DFT results

MnP-type ruthenium monophosphide by PBEsol -> energy of formation -0.64 eV per atom
wolframite indium tantalate (P2/c, No. 13) by optB88-vdW (remark: doubtful: it includes the strain energy of another functional's geometry) -> energy of formation -2.63 eV per atom